Calculated properties

Al(C2H5)3 on C2H5-covered, Al-terminated Al3Ti(110) (C2H5 coverage 5.0 nm⁻²), lateral cell area: 1.4 nm²
functional: rev-vdW-DF2
remark: this method missed its lab check on clean surfaces; it may split as it lands
adsorption energy (negative if bound): -0.57 eV

MoSi2 (P6222), C40 structure, in tension along [10-10], other stresses relaxed
functional: r2SCAN
remark: treated as a metal, though r2SCAN gives it a small gap
strain energy (at 13.9% tensile strain): 195.2 meV/atom
strain energy (at 15% tensile strain): 216.8 meV/atom
strain energy (at 16.2% tensile strain): 241.4 meV/atom
strain energy (at 17.5% tensile strain): 264.9 meV/atom

OH-terminated α-cristobalite SiO2(101) with 4.9 OH nm⁻² as single silanols, reaction O-H* + O-AlMe2* → (O)2AlMe* + CH4 (later ligand exchange; following O-H* + AlMe3 → O-AlMe2* + CH4; the grafted Al is bonded to one O and one OH of the surface), lateral cell size 1.63 nm²
functional: HSE06-D3(BJ)//r2SCAN+rVV10
calculated gap of the thin slab with its surface states (before the step): 5.93 eV
highest occupied level of the slab (before the step, relative to vacuum): -7.30 eV
lowest unoccupied level of the slab (before the step, relative to vacuum): -1.37 eV
calculated gap of the thin slab with its surface states (at the transition state): 6.38 eV
calculated gap of the thin slab with its surface states (after the step, with any gaseous product gone): 7.20 eV
highest occupied level of the slab (after the step, with any gaseous product gone, relative to vacuum): -8.55 eV

V_O near the amorphous-Al2O3/ZnO(11-20) interface, d = 5.5 Å from interface 1 into ZnO, NN: 4 Zn
functional: TASK
remark: one site in one model; the same calculation in HSE06 missed its lab check
effective correlation energy U (charge +1): -0.72 eV

Ru2Al3 (I4/mmm), Ar trapped at a vacancy of Ru, Ar next to 9 Al and 5 Ru
functional: r2SCAN
Bader charge of Ar: -0.37 e
Bader volume of Ar: 16.4 Å³

pristine Rh(111), C atom (in C2H5N; bonded to 3 H and N) of the adsorbed product of the step NMe2* → MeN=CH2* + H* (earlier: NMe2 is adsorbed alone), coverage = 1.01/nm2
functional: RPBE ΔSCF on r2SCAN+rVV10 geometries
remark: not checked against measurements; the product may have lower forms
core-level C 1s binding-energy shift (relative to C bonded to 3 H and N in gaseous HNMe2, after adding the adsorbate-free surface's work function): -1.37 eV

wurtzite gallium nitride, gallium-site iron adjacent to beryllium in an interstitial position, charge +1, spin 2, about Cs symmetry, nucleus: Ga with 4 N at 1.92 to 1.96 Å, 3.23 Å from the atom with the most spin
functional: DD-PBE0 on HSE06 geometries
remark: the isotropic part lacks core polarization
isotropic ⁶⁹Ga hyperfine coupling a: 13.4 MHz
axial ⁶⁹Ga hyperfine coupling b (A∥ = a + 2b): 1.15 MHz

ScF3(100) at its sixfold site, reaction Sc* + 3 F* + 2 HNMe2(g) → Sc vacancy + ScF(NMe2)2(g) + 2 HF(g) at a top Sc atom (originally bonded to 6 F), 1.62 nm² cell
functional: RPBE//r2SCAN+rVV10
remark: r2SCAN+rVV10 missed its lab check on which materials etch; includes a rearrangement of the surface; the vacancy's form may be peculiar to r2SCAN+rVV10
overall reaction energy per atom removed: 6.86 eV